Calculated properties

We ran PBE0-D3(BJ)//ωB97X-D3(BJ) on the reaction PI2(g) → PI(g) + I(g) (remark: not checked against measurements) and found that its bond dissociation energy at 0 K is 2.12 eV.
When gaseous AlH2(NCO) (name: dihydrido(isocyanato)aluminium) is calculated with PBE0-D3(BJ)//ωB97X-D3(BJ) (remark: not checked against measurements), the VIE is 10.46 eV, the IE_ad is 10.38 eV, the vertical electron affinity EA_v is 0.38 eV, the adiabatic electron affinity (AEA) is 0.81 eV and the vertical detachment energy (VDE) of the anion is 1.66 eV.
We ran RPBE on rescaled r2SCAN geometries on an unsupported nanowire of diameter 0.44 nm with its axis along [2-1-10], made of osmium (space group P63/mmc) (3-atom repeat unit) and found that its Fermi-level DOS per atom is 0.788 states/(eV atom).
When an In atom (bonded to 6 O at 2.04 to 2.40 Å) in amorphous In-Zn oxide (In:Zn = 5:1) (defect-free, quenched sample 2) is calculated with LAK on r2SCAN geometries (remark: such values missed their lab check, which had only other elements; a learned potential made the glass), the ¹¹⁵In NQCC (C_Q) is -287 MHz.
We ran RPBE//rev-vdW-DF2 on SiH3SiH2 adsorbed on Rh(111) precovered with 6.0 Cl per nm² (1.01 nm² cell) (remark: the same calculation in rev-vdW-DF2 missed its lab check on clean surfaces; a bond is so stretched that an adsorbate may be little more than its pieces; an adsorbed state may be short-lived) and found that its E_form using SiH4 gas and H2 gas as references is -1.45 eV.
When Hf incorporated on the B sublattice in Al7BN8 (space group Cm) (ordered alloy, under the most favorable growth conditions for the defect, Δμ_Hf = -1.79 eV and Δμ_B = -0.71 eV relative to the elemental phases) is calculated with r2SCAN with HSE06 band edges (remark: the host itself is unstable; the chemical potentials are unsure; not converged with the cell's size; not checked against measurements), the ΔE_f(q = +1) with the Fermi energy at the VBM is -4.14 eV, the ΔE_f(q = -1) with the Fermi energy at the VBM is 5.18 eV, the ΔE_f(q = -2) with the Fermi energy at the VBM is 10.73 eV, the ΔE_f(q = -3) with the Fermi energy at the VBM is 16.12 eV and the E_form (E_F at midgap) is -1.60 eV.
We ran r2SCAN-D4//ωB97X-D3(BJ) on the gas-phase dissociative ionization e⁻ + BH2(iPr) → BH2 + iPr⁺ + 2 e⁻ (remark: not checked against measurements) and found that its thermochemical threshold at 0 K is 11.24 eV.
When InCuPt2 (space group P4/mmm) is calculated with PBEsol + Boltzmann transport (remark: the same calculation in r2SCAN missed its lab check), the electrical resistivity due to phonon scattering at 295 K, current along a is 8.82 μΩ cm, the ρ_c(295 K), phonon-limited is 5.37 μΩ cm and the direction-averaged phonon-limited resistivity at 295 K is 7.26 μΩ cm.
We ran LAK on r2SCAN geometries on a Zn atom (bonded to 4 O at 1.91 to 2.06 Å) in amorphous 3:1:2 indium-gallium-zinc oxide (quenched structure 2, no defects) (remark: such values missed their lab check; a learned potential made the glass) and found that its C_Q (e²qQ/h) of ⁶⁷Zn is 25.7 MHz.
We ran one-shot HSE06 on r2SCAN+rVV10 orbitals and geometries on a free-standing (010) film of 4 cation layers cut from polar orthorhombic (Pca21) HfO2 (polar axis c, with 2 H2O taken up on each face per 26 Å² cell) (remark: this method missed its lab check; sensitive to the arrangement of H; the k-mesh can miss a band edge) and found that its E_vac − E_VBM(bulk) averaged over both surfaces is 8.01 eV.
We ran r2SCAN on an In atom (bonded to 5 O; 3.29 Å from the defect) at an O vacancy holding two H (charge 0; as two H on metals; the missing O was bonded to 1 In, 1 Ga and 1 Zn; nearest metals Zn at 2.6 Å, In at 2.6 Å, Ga at 2.7 Å, Zn at 2.9 Å and Zn at 3.2 Å) in underdense amorphous InGaZnO4 of density 5.53 g/cm³ (remark: not checked against measurements; a learned potential made the glass; with the core hole its sign may differ) and found that its initial-state In 1s core-level binding energy shift relative to the In average in the defect-free film is -0.39 eV and its In 1s BE shift (initial state only, same atom, defective minus pristine) is -0.12 eV.
We ran PBEsol on HSE06 geometries on the H interstitial adjacent to the F interstitial in α-quartz silicon dioxide (space group P3221) (charge +1, spin 1/2, about C1 symmetry, nucleus: Si with 4 O at 1.59 to 1.69 Å, 1.69 Å from the atom with the most spin) (remark: HSE06, which gave the structure, may spread the hole too far) and found that its ∫(ρ↑ − ρ↓) dV over the atom's Voronoi cell is -0.007 electrons.
We ran LAK on r2SCAN geometries on an O atom (bonded to 4 In; 2.96 Å from the defect) at interstitial H (charge -1; as H on metal; nearest metals In at 1.8 Å, In at 2.1 Å, In at 2.8 Å, In at 2.8 Å and In at 2.8 Å) in amorphous In-Ga-Zn oxide (In:Ga:Zn = 10:1:1) (remark: such values missed their lab check; a learned potential made the glass; usually not the lowest form at this charge; the sign means little, as η is near 1) and found that its ¹⁷O QCC (C_Q) is 1.63 MHz.
We ran ωB97X-D3(BJ) on gaseous WClBr3 (name: tribromochlorotungsten) and found that its Hirshfeld charge on W is 0.39 e, its Hirshfeld charge on Cl is -0.11 e, its Hirshfeld atomic charge of each Br is -0.09 e, its integrated spin density on the W atom (Hirshfeld partitioning) is 1.49, its integrated spin density on the Cl atom (Hirshfeld partitioning) is 0.12 and its Hirshfeld spin on each Br is 0.13.
We ran LDA on layered hexagonal (held flat) AlN with Y on 16.7% of the cation sites (stress-free, one quasi-random Al40Y8N48 cell) (remark: not checked against measurements) and found that its unit-cell parameter a is 3.383 Å and its unit-cell parameter c is 4.316 Å.
We ran RPBE + defect scattering theory on Si incorporated on the Cu sublattice in AlCu (space group C2/m) (Cu site, Wyckoff position 4i, nearest neighbor Al at 2.38 Å, β = 125°) (remark: not checked against measurements) and found that its average residual resistivity per at.% over crystal directions, dilute limit is 7.76 μΩ cm per at.%.